BEEF-vdW run on Al6P5As (C222), uniaxial strain ∥ [010]: +2.4% finished: elastic strain energy = 3.344 meV/atom, applied uniaxial stress (σ > 0 for tension) = 2.163 GPa
DFT-r2SCAN run on BaGaAlSe4 (P4/nbm), (001) in-plane biaxial strain of +1.5% finished: elastic strain energy = 2.355 meV/atom, mean in-plane normal stress in the tension-positive convention = 0.833 GPa
rigid-ion Morse (force field) run on high-pressure clinoenstatite (MgSiO3), (001) in-plane biaxial strain of -1.5% finished: elastic strain energy = 2.675 meV/atom, mean in-plane normal stress in the tension-positive convention = -2.723 GPa
rigid-ion Morse (force field) run on two-layer pseudowollastonite (CaSiO3), uniaxial strain ∥ [001]: +2.4% finished: elastic strain energy = 1.614 meV/atom, applied uniaxial stress (σ > 0 for tension) = 1.701 GPa
SCAN+rVV10 run on Ga2At3 (I41/amd), (110) in-plane biaxial strain of +1.5% finished: elastic strain energy = 0.995 meV/atom, mean in-plane normal stress in the tension-positive convention = 0.427 GPa
PBEsol+D3(BJ) run on B4PAs2Sb (Pmm2), (100) in-plane biaxial strain of -0.5% finished: elastic strain energy = 0.848 meV/atom, mean in-plane normal stress in the tension-positive convention = -1.836 GPa
rVV10 run on Sr2TeI2 (P-3m1), (0001) in-plane biaxial strain of -1% finished: elastic strain energy = 0.926 meV/atom, mean in-plane normal stress in the tension-positive convention = -0.356 GPa
PET-OMAD-S (machine-learned potential) run on ScInN2 (R-3m), +2.4% biaxial strain in the (0001) plane finished: elastic strain energy = 16.94 meV/atom, mean in-plane normal stress in the tension-positive convention = 9.398 GPa
PET-OMat-S (machine-learned potential) run on AgAlS2 (R-3m), (0001) in-plane biaxial strain of -1% finished: elastic strain energy = 1.798 meV/atom, mean in-plane normal stress in the tension-positive convention = -1.452 GPa
DFT-HSE06 run on MoTiSiGe3 (C2), -1.5% biaxial strain in the (010) plane (remark: doubtful) finished: elastic strain energy = 8.015 meV/atom
DFT-PBEsol run on ordered BaMg0.5Cd0.5ZnSe3 (C2/m), (010) in-plane biaxial strain of +1.6% finished: elastic strain energy = 2.436 meV/atom, mean in-plane normal stress in the tension-positive convention = 0.951 GPa
r2SCAN+D3(BJ) run on NaAgF2 (P21/m), uniaxial strain ∥ [100]: -1% finished: elastic strain energy = 0.314 meV/atom, applied uniaxial stress (σ > 0 for tension) = -0.776 GPa
PET-OMat-S (machine-learned potential) run on alpha-Li2O, +4.5% strain along the [111] axis, no transverse cell relaxation finished: elastic strain energy = 7.481 meV/atom, applied uniaxial stress (σ > 0 for tension) = 5.913 GPa
PET-MAD-S 1.6+D3(BJ) (machine-learned potential) run on 2H-CrS2, [11-20]–[0001] shear strain: +3.6% finished: elastic strain energy = 0.834 meV/atom, shear stress = 0.404 GPa
DFT-PBEsol run on ordered Rb0.75K0.25I (Cmmm), -3% biaxial (001) strain at constant perpendicular cell length finished: elastic strain energy = 7.643 meV/atom, mean in-plane normal stress in the tension-positive convention = -0.939 GPa
DFT (LDA) run on ordered Mg0.75Zn0.25O (Cmmm), +2% biaxial (001) strain at constant perpendicular cell length finished: elastic strain energy = 9.422 meV/atom, mean in-plane normal stress in the tension-positive convention = 7.852 GPa
rev-vdW-DF2 run on Cs2PtCl2Br2 (Pmm2), (001) in-plane biaxial strain of -1% finished: elastic strain energy = 0.633 meV/atom, mean in-plane normal stress in the tension-positive convention = -0.264 GPa
HSE03 run on YPd (Cmcm), uniaxial strain ∥ [010]: +2.4% (remark: doubtful) finished: elastic strain energy = 3.051 meV/atom
vdW-DF-C09 run on TiPdGe (F-43m), (110) in-plane biaxial strain of +0.75% finished: elastic strain energy = 1.178 meV/atom, mean in-plane normal stress in the tension-positive convention = 1.503 GPa
SevenNet-0 (machine-learned potential) run on Co3PtN (Pm-3m), (001) in-plane biaxial strain of -1% finished: elastic strain energy = 2.751 meV/atom, mean in-plane normal stress in the tension-positive convention = -4.308 GPa
PET-OMAD-S (machine-learned potential) run on BaAl2O4 (P6322), [1-100]–[0001] shear strain: +5.4% finished: elastic strain energy = 3.005 meV/atom, shear stress = 1.406 GPa
DFT-r2SCAN run on Ruddlesden-Popper Ba2ZrO4 (I4/mmm), +4.5% shear strain between [110] and [001] finished: elastic strain energy = 4.890 meV/atom, shear stress = 2.064 GPa
DFT-PBEsol run on ordered Mg0.4Cd0.4Hg0.2Te (Imm2), +1.6% biaxial (100) strain at constant perpendicular cell length finished: elastic strain energy = 4.601 meV/atom, mean in-plane normal stress in the tension-positive convention = 1.316 GPa
GFN1-xTB (tight binding) run on In4GaP3As2 (R3m), +3% uniaxial strain along [11-20], other dimensions held finished: elastic strain energy = 6.368 meV/atom, applied uniaxial stress (σ > 0 for tension) = 2.613 GPa
MACE-MPA-0 (machine-learned potential) run on Hf4TaW3Si4 (I-42m), -2.25% biaxial strain in the (001) plane, other dimensions held finished: elastic strain energy = 26.05 meV/atom, mean in-plane normal stress in the tension-positive convention = -11.13 GPa
DFT-PBEsol run on ordered Si0.5Sn0.5 (P-6m2), (0001) in-plane biaxial strain of -2% finished: elastic strain energy = 10.37 meV/atom, mean in-plane normal stress in the tension-positive convention = -3.181 GPa
SevenNet-0 (machine-learned potential) run on TaPd (P4/nmm), uniaxial strain ∥ [100]: -1.6% finished: elastic strain energy = -0.143 meV/atom, applied uniaxial stress (σ > 0 for tension) = 0.170 GPa
DFT-PBEsol run on GaAl2P2As (I-4m2), (001) in-plane biaxial strain of +4.5% finished: elastic strain energy = 29.99 meV/atom, mean in-plane normal stress in the tension-positive convention = 4.826 GPa
PET-OMat-S (machine-learned potential) run on TiNbMoZn (P4mm), uniaxial strain ∥ [001]: -2% finished: elastic strain energy = 2.398 meV/atom, applied uniaxial stress (σ > 0 for tension) = -2.329 GPa
MACE-MPA-0 (machine-learned potential) run on wolframite-type GaTaO4, uniaxial strain ∥ [100]: -0.5% finished: elastic strain energy = 0.171 meV/atom, applied uniaxial stress (σ > 0 for tension) = -0.998 GPa
PET-MAD-S 1.6 (machine-learned potential) run on body-centered cubic Mo, +3% strain along the [001] axis, no transverse cell relaxation finished: elastic strain energy = 13.10 meV/atom, applied uniaxial stress (σ > 0 for tension) = 8.904 GPa
BEEF-vdW run on low cristobalite (SiO2), +2% biaxial (110) strain at constant perpendicular cell length finished: elastic strain energy = 1.070 meV/atom, mean in-plane normal stress in the tension-positive convention = 0.997 GPa